compound & symmetry & case & functional & result \\
\hline
TaPt4Zn3 & P4/mmm & - & r2SCAN meta-GGA & average Bader volume per Ta atom 13.0 Å³; average Bader volume per Pt atom 18.4 Å³; average Bader volume per Zn atom 10.3 Å³ \\
Y$_{2}$CoPt$_{4}$Ge$_{3}$ & #115 & - & r2SCAN meta-GGA & resistivity–mean free path product along the worst axis 32.1 ×10⁻¹⁶ Ω m²; degree of spin polarization of the current 12 % \\
AgGaP2O7 & P21/c & - & r2SCAN meta-GGA & valence-band separation E$_{v1}$ − E$_{v2}$ 0.00 eV \\
Sm6IrO12 & R-3 & - & r2SCAN meta-GGA & μ$_{net}$ without 4f moments 0.00 μB per formula unit \\
BaPdPtGa$_{2}$ & #119 & - & r2SCAN meta-GGA & Ba 5d PDOS at E$_{F}$ (states/eV/Ba atom) 0.39; Pd 4d PDOS at E$_{F}$ (states/eV/Pd atom) 0.25; Pt 5d PDOS at E$_{F}$ (states/eV/Pt atom) 0.35; Ga 4s PDOS at E$_{F}$ (states/eV/Ga atom) 0.060; Ga 4p PDOS at E$_{F}$ (states/eV/Ga atom) 0.46 \\
Pd$_{2}$AuBi & #225 & Mössbauer signal from 197Au nuclei & r2SCAN meta-GGA & Au quadrupole splitting 0.00 mm/s \\
LiSr$_{2}$Pd$_{4}$As$_{3}$ & #115 & - & r2SCAN meta-GGA & volume-normalized absorption cross section of a small nanosphere in water (400–700 nm) 23 μm²/μm³; volume-normalized absorption cross section of a small nanosphere in water (700–1350 nm) 10 μm²/μm³ \\
post-perovskite CaRhO$_{3}$ & - & - & r2SCAN meta-GGA & calculated band gap of the insulating spin channel 2.15 eV \\
LaRhGe & P21/c & - & r2SCAN meta-GGA & real part of the dielectric constant at a wavelength of 633 nm -2.7; imaginary part of the dielectric constant at a wavelength of 633 nm 18 \\
TaB$_{2}$ & #141 & - & r2SCAN meta-GGA & stiffness matrix element C$_{11}$ 546 GPa; stiffness matrix element C$_{12}$ 211 GPa; stiffness matrix element C$_{13}$ 182 GPa; stiffness matrix element C$_{33}$ 647 GPa; stiffness matrix element C$_{44}$ 213 GPa; stiffness matrix element C$_{66}$ 238 GPa \\
Ba8PdAs2 & C2/m & - & r2SCAN meta-GGA & resistivity–mean free path product along the worst axis 111 ×10⁻¹⁶ Ω m²; degree of spin polarization of the current 27 % \\
C$_{9}$H$_{20}$LiN$_{3}$O$_{2}$S & #2 & - & r2SCAN+rVV10 & stiffness matrix element C$_{44}$ 4.7 GPa; stiffness matrix element C$_{55}$ 5.1 GPa; stiffness matrix element C$_{66}$ 7.2 GPa; stiffness matrix element C$_{14}$ -0.9 GPa; stiffness matrix element C$_{15}$ 0.3 GPa; stiffness matrix element C$_{16}$ -1.2 GPa \\